CdCoV2O7 [Ima2] by PBE+U => formation energy -1.95 eV per atom
ordered AlP0.25As0.5Sb0.25 [Cm] by rSCAN (remark: doubtful: it includes the strain energy of another functional's geometry) => formation energy -0.55 eV per atom
AlB5N6 [Amm2] by PET-OMat-S (machine-learned potential) (remark: doubtful: it includes the strain energy of another functional's geometry) => formation energy -1.03 eV per atom
RhCuAl2 [P4mm] by BLYP => formation energy -0.52 eV per atom
Sn2CGe [Pmm2] by GGA-PBE => formation energy 0.61 eV per atom
KScHf2O6 [Amm2] by GGA-PBEsol => formation energy -3.22 eV per atom
FeMnB [Ima2] by GGA-PBEsol => formation energy -0.40 eV per atom
Rh3Cu3Sn2 [R-3m] by GGA-PBE => formation energy -0.07 eV per atom
Ge11Si [Cm] by GGA-PBEsol => formation energy 0.01 eV per atom
Sr3Hf2TaO9 [P-3m1] by GGA-PBEsol => formation energy -3.30 eV per atom
InAlO3 [Cm] by PBE+D3(BJ) (remark: doubtful: it includes the strain energy of another functional's geometry) => formation energy -2.18 eV per atom
W2MoO9 [Cmmm] by TPSS (remark: doubtful: it includes the strain energy of another functional's geometry) => formation energy -1.97 eV per atom